Simulation summary

According to r²SCAN+U, Rb₃VF₆ (space group C2/m) has an energy above hull of 0.0 meV/atom and a density of 3.78 g/cm³.
At the r²SCAN level, Hf2Co2Sn (space group Cmmm) shows a shear modulus of 63.0 GPa, a Young's modulus of 161 GPa, a Poisson ratio of 0.27, a density of 11.4 g/cm³, a hydrostatic bulk modulus of 118 GPa and a universal anisotropy index of 0.29.
According to r²SCAN, Y₃RuO₇ (space group Amm2) has an electron effective mass of 0.96 m_e.
At the r²SCAN+SOC level, RaBi2O6 (space group P-31m) shows a valence spin splitting of 0.00 meV, a valence spin splitting coefficient α of 0.00 eV Å, a conduction spin splitting of 0.00 meV and a conduction spin splitting coefficient α of 0.00 eV Å.